First-principles data

TiTaMo4 (Cmmm)
functional: r²SCAN
closest Mo–Mo contact distance: 2.68 Å
nearest-neighbour bond length d(Ta–Mo): 2.78 Å
nearest-neighbour bond length d(Ti–Mo): 2.78 Å